C4Cl4S3 (P-1, triclinic), 3 GPa / B3PW91 / calculated smallest direct gap 3.408 eV
In2Ga3As2Bi3 (Imm2, orthorhombic), biaxially strained by +1.5% in the (001) plane, cell otherwise fixed / r2SCAN meta-GGA / mean distance to the nearest neighbour 2.695 Å / shortest distance from In to its first shell of neighbours 2.696 Å / longest distance from In to its first shell of neighbours 2.898 Å
ScAu6Bi (P4/mmm, tetragonal), using the ScPd6Bi cell parameters / HSE06 hybrid DFT / density of states within about 0.2 eV of the Fermi level 0.339 states/eV per atom
BeZnGe2N4 (Aem2, orthorhombic) / r2SCAN meta-GGA (remark: doubtful) / hole mass (harmonic mean over directions) 1.013 m_e